| crystal | space group | case | functional | remark | result |
|---|---|---|---|---|---|
| triclinic Bi7Nb3O18 | P1, triclinic | Cr dopant on a Nb site (CrNb), 1a (0.83, 0.64, 0.79) | r2SCAN with HSE06 band edges | - | (+1/0) charge transition level above the VBM 1.05 eV; (+1/0) charge transition level below the CBM 2.21 eV |
| orthorhombic Sr2YAlTe5 | Cmc21, orthorhombic | Mg dopant on an Y site (MgY), defect formation energy minimized over growth conditions | r2SCAN+rVV10 with HSE06 band edges | further charges may be stable | formation energy (charge +1, Fermi level at VBM) 1.01 eV; formation energy (charge 0, Fermi level at VBM) 0.95 eV; formation energy (charge -1, Fermi level at VBM) 1.22 eV |
| orthorhombic Ba3SnTeS4 | Cmcm, orthorhombic | F dopant on a S site (FS), 8f (0, 0.11, 0.55), growth conditions giving the lowest defect formation energy | r2SCAN+rVV10 with HSE06 band edges | - | formation energy (charge +1, Fermi level at VBM) 0.17 eV; formation energy (charge 0, Fermi level at VBM) 1.58 eV; formation energy (charge -1, Fermi level at VBM) 2.46 eV |
| (11-2)-oriented monoclinic Ba3Zn2As4 surface | C2/m, monoclinic | Zn termination above As | r2SCAN+rVV10 | - | workfunction 3.62 eV |